Ru3CuAl4 (Pmmm), Pb substituting for Al (next to 6 Al and 8 Ru), 1 in 16 / HSE / D(E) averaged from about 0.4 eV below to about 0.4 eV above EF: 0.177 states/eV per atom
Hf4Mn2Ir4NiPtAl4 (I-42m) / r²SCAN / D(E) averaged from about 0.4 eV below to about 0.4 eV above EF: 0.400 states/eV per atom / alloy formation enthalpy from the P-4m2 parent compounds Hf2MnIr2NiAl2 and Hf2MnIr2PtAl2: -0.307 meV atom⁻¹
CaPt3Si (calcium platinum silicide) (I4mm), neutral V(Si), 25-atom cell / GGA-PBEsol / D(E) averaged from about 0.4 eV below to about 0.4 eV above EF: 0.330 states/eV per atom
Ag6Cu intermetallic (R-3m) / r²SCAN / D(E) averaged from about 0.4 eV below to about 0.4 eV above EF: 0.252 states/eV per atom